Simulation summary

Q: What does PBEsol give for Al3 Co1 [Pm3̄m] (uniaxial [111] strain of -1.5%)?
A: The lattice constant a is 3.752 Å, the density ρ is 4.400 g/cm^3, the average nearest-neighbour interatomic distance is 2.636 Å, the minimum first-shell distance around Co is 2.636 Å and the longest center-to-vertex distance in the Co coordination polyhedron is 2.669 Å.

Task: estimate the PBE+U result for B6 Fe3 Gd4 [R3̄m].
Answer: lattice constant a 5.361 Å and length of lattice vector c 22.08 Å